DFT results

Crystal & Space group & Functional & Remark & Result \\
\hline
Sr2P2Se6 & P21/c & r²SCAN & - & mass density 4.31 g/cc; energy above the lowest-energy combination of other phases -146 meV per atom; cohesive energy 3.69 eV per atom \\
Sr3Ga2O6 & P21/c & r2SCAN0 & - & calculated E_gap 5.42 eV \\
MnFeSi2 & P21 & the RPA on formation and cohesion (on r2SCAN's orbitals) & from α-Mn & formation energy from exact exchange plus RPA correlation (EXX+RPA) -0.304 eV per atom \\
Y2Hf2N3 & R-3m & r²SCAN & the magnetic order is undecided & site magnetic moment (max.) 0.07 μB; Js 0.06 T; abs((N_↑ − N_↓)/(N_↑ + N_↓)) at EF 9 % \\